hexagonal germanium(IV) oxide, oxygen-site nitrogen, charge 0, spin 1/2, about C1 symmetry, nucleus: Ge with 3 O at 1.74 to 1.75 Å and 1 N at 1.82 Å, 1.82 Å from the atom with the most spin, mean of 2 alike by DD-PBE0 on HSE06 geometries (remark: the isotropic part lacks core polarization) → isotropic ⁷³Ge hyperfine coupling a 23.6 MHz, axial ⁷³Ge hyperfine coupling b (A∥ = a + 2b) -0.58 MHz
zinc-blende GeSi, vacancy–carbon defect pair (v(Si)–C(Si)), an ordered alloy, charge -1, spin 1/2, about Cs symmetry, nucleus: Ge with 1 C at 2.09 Å and 2 Si at 2.50 to 2.51 Å, 3.53 Å from the atom with the most spin by r2SCAN on HSE06 geometries (remark: the ground state is unsure; may be spin-contaminated; rough, as it's sensitive to the k-mesh; the isotropic part lacks core polarization) → isotropic ⁷³Ge hyperfine coupling a 95.5 MHz, axial ⁷³Ge hyperfine coupling b (A∥ = a + 2b) 8.11 MHz
diamond-cubic germanium, divacancy (V2) (v(Ge)–v(Ge)), at the measured lattice, charge -1, spin 1/2, about Cs symmetry, nucleus: Ge with 3 Ge at 2.48 to 2.50 Å, 3.42 Å from the atom with the most spin by r2SCAN on HSE06 geometries (remark: this charge is never the stable one; may be spin-contaminated; the isotropic part lacks core polarization) → isotropic ⁷³Ge hyperfine coupling a -36.9 MHz, axial ⁷³Ge hyperfine coupling b (A∥ = a + 2b) -1.69 MHz